Calculated properties

(0001) face of bare cobalt, ordered monolayer of the phosphonic acid C11H23O3P (R-PO(OH)2 → RPO3H* + ½ H2, R = undec-10-enyl), 3.81 molecules per square nanometre, with 1 in the computational cell / BEEF-vdW on rev-vdW-DF2 geometries (remark: not checked against measurements; uncertain by about 0.2 μB) / adsorption-induced change in the spin magnetic moment of the ferromagnetic slab: 0.1 μB per molecule